According to HSE06, Mg on Al's site next to Ti on Al's site in wurtzite AlN [P63mc] (charge +1, spin 1/2, about Cs symmetry, nucleus: N with 4 Al at 1.89 to 1.90 Å, 2.9 Å from the atom with the most spin, mean of 2 alike) has a l = 1 component of the spin population in the atom's PAW sphere of 0.043 electrons.
According to ωB97M-V/SMD//B3LYP-D4 with 12 explicit outer waters, the aqueous [Sn(C2H4NO2)(OH)(H2O)] complex (seesaw, singlet, ligand bound by 1 amine N and 1 carboxyl O; ligand, in any protonation state: glycinate) has a total intrinsic atomic orbital (IAO) charge on the outer waters of -0.12 e.
According to rev-vdW-DF2//r²SCAN+rVV10, the reaction ZrH4* → Zr vacancy + ZrH4(g) at a top Zr atom (originally bonded to 6 F; already out on the surface, 6.4 Å from its lattice site) on F-covered monoclinic ZrO2(-111), 18.0 F atoms/nm² (for a reconstructed variant of the surface, lateral cell area 1.33 nm²) (remark: not checked against measurements; includes a rearrangement of the surface; the surface has many rebuilt forms, and lower ones may exist; the surface is metastable, as it has a lower form) has an etch product desorption energy of 3.84 eV.
According to r²SCAN molecular dynamics, the recoil ejection of HfCl from the surface of bare m-HfO2(-111) surface with HCl added (0.8 per nm²) (outward-normal kick to the whole HfCl group incl. shared ligands, 6 Hf-O and 2 Cl-Hf bonds to the surface, Hf 1.82 Å below the highest atom, 1.31 nm² cell, 0 K, one trajectory, 22.91 eV recoil, departing fragment = kicked atoms plus ligands that stayed on them, minus any that broke away) has a rise of the leaving fragment at t = 112.3 fs of 3.53 angstrom, a rise of the leaving fragment at t = 136.3 fs of 4.02 angstrom, a rise of the leaving fragment at t = 161.8 fs of 4.51 angstrom, a rise of the leaving fragment at t = 193.3 fs of 5.02 angstrom, a rise of the leaving fragment at t = 232.3 fs of 5.52 angstrom and a rise of the leaving fragment at t = 269.8 fs of 6.02 angstrom.
At the ωB97M-V//ωB97X-D3(BJ) level, gas-phase protolytic ligand exchange between TaI5 and (CH3)3CNH2 forming Ta((CH3)3CNH)I4 and HI shows an Eckart tunnelling factor κ at 100 °C for the highest TS of 1.2, an Eckart tunnelling factor κ at 200 °C for the highest TS of 1.1, an Eckart tunnelling factor κ at 300 °C for the highest TS of 1.1 and an Eckart tunnelling factor κ at 400 °C for the highest TS of 1.1.
According to r²SCAN+rVV10, HfCp(NMe2)3 on the bare (100) face of Cu (molecularly adsorbed at 0.99 per nm²) has an adsorption-induced deformation energy of the surface of 0.52 eV, a deformation energy of the adsorbate of 1.36 eV, an E_int between the deformed adsorbate and surface of -3.46 eV and an adsorption energy contribution from nonlocal vdW correlation of -1.24 eV.
According to HISS, a Zr-for-Cd substitution in zinc-blende cadmium(II) telluride [F-43m, #216] (net spin moment: 0 μB for charge +2, 1 μB for charge +1) (remark: this method missed its lab check) has a (+/2+) level relative to the valence band maximum of 0.83 eV and a (+/2+) level's depth below the conduction band minimum of 1.02 eV.
According to HSE06-D3//r²SCAN+rVV10, acetylacetone (enol) adsorbed on GaAs(110), with one OH on each top Ga and one H on each top As (molecularly adsorbed at 0.74 per nm²) (remark: not checked against measurements; the surface is metastable, as it has a lower form) has a binding energy to the surface (negative if bound) of -0.84 eV.
According to r²SCAN molecular dynamics, one impact of a neutral 50 eV Ar atom on (101) face of α-cristobalite SiO2, hydroxylated with 4.9 single silanols per nm², then loaded with 4.9 HCl per nm² (normal incidence, aimed 0.1 Å from the highest Si atom, on a line passing 1.42 Å from Cl 2.3 Å above the top and 0.07 Å from H 0.8 Å above the top, slab at 0 K, depth measured below the host's highest atom, negative above it) (remark: one trajectory, not a mean) has a kinetic energy of the substrate at t = 27.3 fs of 10.09 eV, a kinetic energy of the substrate at t = 33.3 fs of 15.38 eV, a kinetic energy of the substrate at t = 79.1 fs of 19.27 eV, a kinetic energy of the substrate at t = 199.3 fs of 17.22 eV, a kinetic energy of the substrate at t = 354.4 fs of 7.95 eV and a kinetic energy of the substrate at t = 501.3 fs of 5.57 eV.
According to DD-PBE0 on HSE06 geometries, the complex formed by a Mn-for-Ga substitution and a Be-for-Ga substitution in wurtzite gallium(III) nitride (charge +1, spin 1, about Cs symmetry, nucleus: Ga with 4 N at 1.92 to 2.02 Å, 3.16 Å from the atom with the most spin, mean of 2 alike) (remark: the isotropic part lacks core polarization) has an A_iso(⁶⁹Ga) of 33.6 MHz and an axial hyperfine coupling constant b of ⁶⁹Ga (with A∥ = a + 2b) of 2.16 MHz.
At the GGA-PBEsol level, randomly placed Si atoms on Al sites in IrAl [Pm-3m] (11.8 per 100 lattice sites, or 24% of the Al sites) (remark: a cell changed shape, which a film might not allow) shows a volumetric mass density of 13.6 g/cm3 and a volumetric strain with respect to the ideal crystal with an equal number of sites (error bar of at least 0.5 percentage points) of 0.0 %.
At the RPBE on r²SCAN geometries level, dissolved Ga in MoC (molybdenum monocarbide) [P-6m2, #187] (chemical potentials bounded by the elemental phases or spontaneous vacancy formation, competing compounds not considered) (remark: the same calculation in r2SCAN missed its lab check) shows a Mo-rich equilibrium activation enthalpy of diffusion via V_C, with its most stable site as the zero of energy of 3.68 eV and an activation energy for C-vacancy-mediated diffusion at equilibrium under C-rich conditions, referenced to the most stable site of 4.79 eV.
According to r²SCAN, a hydroxyl's H at interstitial H (charge -1; with two electrons trapped on metals) in a-InGaZnO4 cooled at a rate of 270 × 10¹² K/s (remark: such values missed their lab check, which had only other elements; a learned potential made the glass; some sites may ionize in a larger cell; some sites aren't minima in HSE06; most sites include a lasting rearrangement of the glass; most sites are probably less stable than at charge +1) has a ²H C_Q magnitude (mean of 34 sites) of 0.245 MHz, a smallest absolute ²H quadrupole coupling constant C_Q among 34 sites of 0.106 MHz, a max. absolute ²H QCC (C_Q, 34 sites) of 0.318 MHz and a spread (1 s.d.) in the absolute value of the nuclear quadrupole coupling constant C_Q of ²H among 34 sites of 0.052 MHz.
At the HSE06 on r²SCAN geometries level, an O atom (neighbours Ga at 1.86 Å (which has 5 O), Ga at 1.86 Å (3 O), Zn at 1.99 Å (5 O); 3.25 Å from the defect) at an O vacancy (charge +1; the missing O was bonded to 3 Ga; nearest metals Ga at 1.9 Å, Ga at 2.1 Å, Ga at 2.9 Å, Ga at 3.0 Å and Zn at 3.5 Å) in Ga-Zn-O in the amorphous phase (Ga:Zn at. ratio 5:1) (remark: a learned potential made the glass; this form is never the stable one in HSE06) shows a site-projected s spin magnetisation (PAW sphere) of 0.004 electrons and a p contribution to the atom's net spin in its projector augmented-wave (PAW) sphere of 0.039 electrons.
At the optB88-vdW//rev-vdW-DF2 level, the reaction Al(C2H5)(dmap)* → Al(C2H5)* + dmap* on Al/Cu-terminated θ-CuAl2(101) (dmap: 1-dimethylamino-2-propoxide) (remark: this method puts whole depositions too far uphill) shows a ΔE_rxn (species adsorbed separately) of 0.51 eV.
According to B3LYP-D4/C-PCM, the first transition state in the aqueous cleavage of the Si-P bond of SiF3-PH2 (a cluster model of phosphorus-doped silicon) by HF (3 further explicit waters, etchant at 1 mol/L, associative path; at this point: Si-F forms and 2 H transfers) has an interatomic distance r(Si-P) for the bond to the departing group of 2.224 angstrom, an imaginary frequency magnitude of 116 cm-1, a silicon–fluorine separation along the forming bond of 2.482 angstrom and an angle between the forming bond and the leaving-group bond of 77 °.
According to r²SCAN ΔSCF on r²SCAN+rVV10 geometries, an O atom (bonded to C, and to Zn of the surface; accepting an H bond from O; one of 2 alike) of intact adsorbed CO2 on (0001) face of wurtzite-structure ZnO after hydroxylation, carrying 5.6 OH bridges per nm² (at a coverage of 0.92/nm²) (remark: the slab has an unscreened polarization field; the slab's own field lowers the top's lines by roughly 0.2 eV against the substrate's; a bond of the surface opens) has a binding energy Eb of the oxygen 1s level with respect to the vacuum level of the surface without adsorbates (calibrated to one measured line) of 534.40 eV, an O 1s binding energy shift relative to the substrate peak of 1.13 eV and an initial-state O 1s chemical shift referenced to the substrate signal of -0.15 eV.
According to HISS, nitrogen on the oxygen site with added hydrogen near the interface of a-SiO2 on a-InGaZnO4 (1.1 Å from interface 2 on the amorphous InGaZnO4 side) (remark: one site in one model; the defect moves or rebonds away from this site; an unsure charge correction; the passivant doesn't stay bonded at the defect; includes a wider rearrangement of the stack; not checked against measurements) has a dissociation energy for release of a free H atom, EF at midgap of a-InGaZnO4 of 3.23 eV.
At the r²SCAN+rVV10 on r²SCAN geometries level, cleavage through a sheet of Si on Ru sites in the (110) plane of RuAl [Pm-3m] (1.99 Si per nm² or 1 per 4 primitive cells of the plane, neutral cell, cut between atomic planes 2.11 Å apart, with Ru and Al outermost on both sides) (remark: not checked against measurements; r2SCAN probably overstates the clean faces' magnetism) shows a change in relaxed work of separation per Si atom (bulk-to-surface segregation energy, negative if embrittling) of -1.45 eV, a relaxed (W_sep − W_sep,pure)/W_sep,pure of -8.5 % and an energy per unit cross-sectional area to cleave into two relaxed surfaces of 4.97 J m⁻².
According to r²SCAN+rVV10 on rescaled rev-vdW-DF2 geometries, near-surface outward diffusion of atomic H in the Al-terminated NiAl(100) slab (7 H adatoms per cell (10.6 nm⁻²), the most weakly bound one resurfacing from its preferred site at most 2.15 Å deep to its preferred surface site while the rest remain adsorbed) (remark: not checked against measurements) has an overall activation barrier Ea (not ZPE-corrected) of 0.11 eV.
According to RPBE on r²SCAN geometries, dissolved Li in Ta (tantalum metal) [P4_2/mnm, #136] (remark: the same calculation in r2SCAN missed its lab check) has an equilibrium activation enthalpy of interstitial diffusion, with its most stable site as the zero of energy of 2.21 eV.
According to ωB97M-V/SMD//B3LYP-D4, the reaction of H3O⁺(aq) with the AlP model cluster Al(OH)2(H2O)-PH2 that hydrolyzes the Al–P bond (3 additional explicit water molecules, 1 M etchant, hydrolysis) (remark: this method missed its lab check; in ωB97M-V/SMD it lies below a neighboring minimum, so is no barrier from that side; includes the metal's uptake of water; the metal may hold too few waters) has a Gibbs free energy of TS2 (Al–P bond cleavage) relative to the separated reactants at 25 °C of -65.5 kJ/mol.
According to LAK on r²SCAN geometries, an O atom (neighbours Zn at 1.92 Å (which has 4 O), Zn at 1.97 Å (3 O), Zn at 1.99 Å (4 O), Zn at 2.01 Å (4 O); 3.24 Å from the defect) at an O vacancy holding one H (charge 0; as H on metal; the missing O was bonded to 1 Ga and 3 Zn; nearest metals Ga at 1.7 Å, Zn at 2.0 Å, Zn at 2.8 Å, Zn at 3.1 Å and Ga at 3.5 Å) in Ga-Zn-O in the amorphous phase (Ga:Zn at. ratio 1:2) (remark: not checked against measurements; a learned potential made the glass; the structure isn't a minimum in HSE06; it may ionize in a larger cell; this form is never the stable one in HSE06) has a ¹⁷O isotropic hyperfine coupling constant of -66.3 MHz, a ¹⁷O hyperfine principal value (smallest in magnitude) of -60.9 MHz, a ¹⁷O hyperfine coupling Ayy (intermediate-magnitude principal value) of -61.2 MHz and a largest-magnitude principal value of the ¹⁷O hyperfine tensor of -76.8 MHz.
At the G0W0@ωB97X-D3(BJ)//ωB97X-D3(BJ) level, gaseous MnMe2 (name: dimethylmanganese) (remark: not checked against measurements) shows a binding energy of occupied level 1, counted from the highest, with levels of like energy grouped of 8.9 eV, a binding energy of occupied level 2, counted from the highest, with levels of like energy grouped of 10.1 eV, a binding energy of occupied level 3, counted from the highest, with levels of like energy grouped of 10.7 eV, a binding energy of occupied level 4, counted from the highest, with levels of like energy grouped of 12.0 eV, a binding energy of occupied level 5, counted from the highest, with levels of like energy grouped of 12.9 eV and a binding energy of occupied level 6, counted from the highest, with levels of like energy grouped of 13.1 eV.